{"formula": "adsorbed SiHOC(CF3)(CHC(CF3)(O)) on Rh(111)", "xc": "optB88-vdW//rev-vdW-DF2", "remark": "the same calculation in rev-vdW-DF2 missed its lab check", "formation energy referenced to gas-phase H2O, CH4, SiH4, HF and H2 [eV]": 5.96}
{"formula": "a-In-Ga-Zn-O (In:Ga:Zn = 5:1:6) containing an O_i defect", "case": "Fermi level at the CBM, chemical potential set by ½O2, site forming a peroxide-type O–O dimer in the 0 charge state, one atom with bond lengths of 2.04 Å to Zn and 2.22 Å to In, the other 2.36, 2.44 and 2.47 Å to In", "xc": "HSE06 (relaxed in HSE06)", "remark": "a learned potential made the glass; not checked against measurements, and a related check on crystals missed; one site in one model; includes a lasting rearrangement of the glass", "formation energy in charge state -1 [eV]": 0.46, "formation energy in charge state -2 [eV]": -0.81}
{"formula": "Mo(HN(CH3)2)(N(CH3)2)3N adsorbed on Mo/N-terminated β-Mo2N(001)", "xc": "r²SCAN+rVV10//rev-vdW-DF2", "remark": "the same calculation in rev-vdW-DF2 missed its lab check; some starts fell apart, so it may be short-lived", "formation energy referenced to solid Mo and gas-phase CH4, NH3 and H2 [eV]": 4.83}
{"formula": "Al(C2H5)I on Al-terminated γ-TiAl(110)", "xc": "RPBE//rev-vdW-DF2", "remark": "the same calculation in rev-vdW-DF2 missed its lab check; some starts fell apart, so it may be short-lived", "formation energy referenced to solid Al and gas-phase CH4, HI and H2 [eV]": -0.22}
{"formula": "N2 as a molecular interstitial in an amorphous oxide with cation composition In:Ga = 2:1", "case": "vs. gas-phase N2, Fermi level set to the CB edge, site by a void, relaxed structure for q = 0: N2 molecule, zero metal coordination on each N", "xc": "HSE06 (relaxed in HSE06)", "remark": "a learned potential made the glass; not checked against measurements; without dispersion; one site in one model", "formation energy in charge state 0 [eV]": 1.44}
{"formula": "adsorbed CH3C(C)CCH2 on Ru(0001)", "xc": "rev-vdW-DF2", "remark": "this method missed its lab check", "E_f (vs. CH4(g), H2(g)) [eV]": 3.71}
{"formula": "cyclo-C(CH2CH2)CHCHCHCH_ads at the Mo(110) surface", "xc": "rev-vdW-DF2", "remark": "this method missed its lab check", "E_f (vs. CH4(g), H2(g)) [eV]": 4.65}
{"formula": "SiCl* on TiSi2(131) (C54 phase, Si/Ti termination, cell with a < b < c)", "xc": "optB88-vdW//rev-vdW-DF2", "remark": "the same calculation in rev-vdW-DF2 missed its lab check; some starts fell apart, so it may be short-lived", "formation energy referenced to gas-phase SiH4, HCl and H2 [eV]": -1.75}
{"formula": "oxygen vacancy in amorphous In–Zn–O (In:Zn = 1:2)", "case": "average over 9 sites with 2 In + 2 Zn around the O site, E_F at the CBM, relative to ½O2", "xc": "hybrid DFT (HSE06)", "remark": "a learned potential made the glass; not checked against measurements", "formation energy in charge state +2 [eV]": 2.51}
{"formula": "hydrogen interstitial (H_i) in a-InGaZnO4 quenched at a rate of 3 K/ps", "case": "mean over 3 sites with 1 In + 1 Ga + 1 Zn around the hydroxyl's O, Fermi level at the conduction band minimum, against ½H2", "xc": "hybrid DFT (HSE06)", "remark": "a learned potential made the glass; not checked against measurements", "formation energy in charge state +1 [eV]": -0.64}
{"formula": "substitutional N at the O site in a-InGaZnO with In:Ga:Zn = 2:1:1", "case": "site mean, E_F set to the CBM, μ values = ½E(N2) and ½E(O2)", "xc": "HISS", "remark": "a learned potential made the glass; not checked against measurements, and a related check on crystals missed", "formation energy in charge state +1 [eV]": 6.11, "formation energy in charge state -1 [eV]": 3.79}
{"formula": "SiHN(C(CH3)(NCH3))(CH3) adsorbate on the Ni(111) slab", "xc": "optB88-vdW//rev-vdW-DF2", "remark": "the same calculation in rev-vdW-DF2 missed its lab check", "formation energy relative to CH4(g), NH3(g), SiH4(g) and H2(g) [eV]": 1.95}